Simulation summary

formula & space group & method & remark & result \\
\hline
tetragonal Mn9 O16 Zn3 & P$\bar{4}$m2, tetragonal & r²SCAN+U & the magnetic order is undecided & maximum local magnetic moment 4.02 Bohr magnetons; magnetisation μ$_{0M}$ 0.19 T; FM stabilisation energy against the most favourable competing order -44 meV per magnetic atom \\
rhombohedral Co3 Mn1 Sc1 Zr1 & R3m, rhombohedral & r²SCAN & - & maximum local magnetic moment 2.92 Bohr magnetons; magnetisation μ$_{0M}$ 0.71 T; absolute spin polarisation at the Fermi level 34 %; FM stabilisation energy against the most favourable competing order 64 meV per magnetic atom \\
Sc4Si2N & Immm & r²SCAN & - & maximum local magnetic moment 0.11 Bohr magnetons; magnetisation μ$_{0M}$ 0.09 T; absolute spin polarisation at the Fermi level 5 %; FM stabilisation energy against the most favourable competing order 6 meV per magnetic atom \\
orthorhombic Al1 Ge1 La2 & Amm2, orthorhombic & r²SCAN & the magnetic order is undecided & maximum local magnetic moment 0.18 Bohr magnetons; magnetisation μ$_{0M}$ 0.11 T; absolute spin polarisation at the Fermi level 39 %; FM stabilisation energy against the most favourable competing order 1 meV per magnetic atom \\
trigonal Fe7 Mn2 & P$\bar{3}$m1, trigonal & r²SCAN & - & maximum local magnetic moment 3.51 Bohr magnetons; magnetisation μ$_{0M}$ 2.71 T; absolute spin polarisation at the Fermi level 64 %; FM stabilisation energy against the most favourable competing order 54 meV per magnetic atom \\
hexagonal Fe1 Ga2 Hf6 & P$\bar{6}$2m, hexagonal & r²SCAN & - & maximum local magnetic moment 1.31 Bohr magnetons; magnetisation μ$_{0M}$ 0.00 T; absolute spin polarisation at the Fermi level 0.00 %; FM stabilisation energy against the most favourable competing order -14 meV per magnetic atom \\
tetragonal ordered Mn$_3$Ge$_{0.5}$Si$_{0.5}$ & P4/mmm, tetragonal & r²SCAN & - & maximum local magnetic moment 3.56 Bohr magnetons; magnetisation μ$_{0M}$ 0.26 T; absolute spin polarisation at the Fermi level 71 %; FM stabilisation energy against the most favourable competing order -192 meV per magnetic atom \\
CaRuO4 & Pbcn & r²SCAN & - & maximum local magnetic moment 0.84 Bohr magnetons; magnetisation μ$_{0M}$ 0.00 T; FM stabilisation energy against the most favourable competing order -18 meV per magnetic atom \\
orthorhombic Fe1 Re1 Zr1 & Amm2, orthorhombic & r²SCAN+rVV10 & - & maximum local magnetic moment 2.66 Bohr magnetons; magnetisation μ$_{0M}$ 0.00 T; absolute spin polarisation at the Fermi level 0.00 %; FM stabilisation energy against the most favourable competing order -38 meV per magnetic atom \\
monoclinic N1 Sc6 Zr2 & C2/c, monoclinic & r²SCAN & - & maximum local magnetic moment 0.23 Bohr magnetons; magnetisation μ$_{0M}$ 0.18 T; absolute spin polarisation at the Fermi level 6 %; FM stabilisation energy against the most favourable competing order 5 meV per magnetic atom \\
tetragonal Pt2 Sn1 U2 & P4$_2$/mnm, tetragonal & r²SCAN & the magnetic order is undecided & maximum local magnetic moment 2.17 Bohr magnetons; magnetisation μ$_{0M}$ 0.01 T; absolute spin polarisation at the Fermi level 23 %; FM stabilisation energy against the most favourable competing order -7 meV per magnetic atom \\
Sc17Mo3ReO36 & P1 & r²SCAN & the magnetic order is undecided & maximum local magnetic moment 0.92 Bohr magnetons; magnetisation μ$_{0M}$ 0.04 T; FM stabilisation energy against the most favourable competing order -3 meV per magnetic atom \\
AgUF6 & P42/mcm & r²SCAN & the magnetic order is undecided & maximum local magnetic moment 0.89 Bohr magnetons; magnetisation μ$_{0M}$ 0.00 T; FM stabilisation energy against the most favourable competing order 0.0 meV per magnetic atom \\
Y8V7MoO32 & I-4 & B3LYP & the magnetic order is undecided & maximum local magnetic moment 0.44 Bohr magnetons; magnetisation μ$_{0M}$ 0.02 T \\
tetragonal Lu1 Sb1 Ti1 & I4/mmm, tetragonal & r²SCAN & - & maximum local magnetic moment 1.24 Bohr magnetons; magnetisation μ$_{0M}$ 0.00 T; absolute spin polarisation at the Fermi level 0.00 %; FM stabilisation energy against the most favourable competing order -46 meV per magnetic atom \\
Co8Rh15ZrS32 & Cm & r²SCAN & the magnetic order is undecided & maximum local magnetic moment 2.15 Bohr magnetons; magnetisation μ$_{0M}$ 0.06 T; absolute spin polarisation at the Fermi level 70 %; FM stabilisation energy against the most favourable competing order -64 meV per magnetic atom \\